We ran DFT-r2SCAN on PtSbP (space group P2<sub>1</sub>3) and found that its shortest Pt–P bond length is 2.46 Å and its shortest Sb–P bond length is 2.51 Å. We ran r²SCAN+U on MnCuAgCl<sub>6</sub> (space group P-31c) and found that its shortest Cu–Cl bond length is 2.39 Å, its shortest Mn–Cl bond length is 2.49 Å and its shortest Ag–Cl bond length is 2.68 Å. When Ag<sub>4</sub>Mg<sub>5</sub>Ca<sub>2</sub> (space group Fmmm) is calculated with DFT-r2SCAN, the shortest Mg–Ag bond length is 2.75 Å, the minimum Mg–Mg interatomic distance is 2.86 Å and the shortest Ca–Ag bond length is 3.35 Å. When Ag<sub>2</sub>PdSc<sub>8</sub> (space group C2/m) is calculated with DFT-r2SCAN, the shortest Sc–Ag bond length is 2.70 Å and the shortest Sc–Pd bond length is 2.72 Å. We ran r²SCAN+U on TaMnSrO<sub>5</sub> (space group C2/c) and found that its shortest Mn–O bond length is 1.88 Å, its shortest Ta–O bond length is 1.97 Å and its shortest Sr–O bond length is 2.50 Å. We ran r²SCAN+rVV10 on Th2PaPuSe4 (space group P2/m) and found that its shortest Pu–Se bond length is 2.90 Å, its shortest Pa–Se bond length is 2.91 Å and its shortest Th–Se bond length is 2.95 Å. We ran DFT-r2SCAN on Ni<sub>5</sub>Y<sub>2</sub>B<sub>4</sub> (space group C2/m) and found that its minimum B–B interatomic distance is 1.68 Å, its shortest Ni–B bond length is 2.00 Å and its shortest Y–B bond length is 2.80 Å. We ran r²SCAN+U on NpAg<sub>3</sub>Rb<sub>4</sub>Br<sub>12</sub> (space group Im-3m) and found that its shortest Np–Br bond length is 2.73 Å, its shortest Ag–Br bond length is 2.77 Å and its shortest Rb–Br bond length is 3.92 Å. We ran DFT-r2SCAN on Sr<sub>6</sub>N<sub>3</sub>H<sub>2</sub>Br (space group P-3m1) and found that its shortest Sr–N bond length is 2.60 Å, its shortest Sr–H bond length is 2.85 Å and its shortest Sr–Br bond length is 3.24 Å. When InCo<sub>2</sub>La<sub>2</sub> (space group Cmmm) is calculated with DFT-r2SCAN, the minimum Co–Co interatomic distance is 2.26 Å, the shortest Co–In bond length is 3.05 Å and the shortest La–Co bond length is 3.06 Å. We ran DFT-r2SCAN on spinel CuCo2Se4 (space group Fd-3m) and found that its shortest Cu–Se bond length is 2.36 Å and its shortest Co–Se bond length is 2.38 Å. We ran DFT-r2SCAN on Al<sub>3</sub>Pd<sub>4</sub>MgLa<sub>2</sub> (space group P-4m2) and found that its shortest Pd–Al bond length is 2.52 Å, its shortest Mg–Pd bond length is 2.63 Å and its shortest La–Pd bond length is 3.34 Å.